Calculated properties

RPBE gives lutetium monosilicide in Cmcm a heat of formation of -0.75 eV per atom.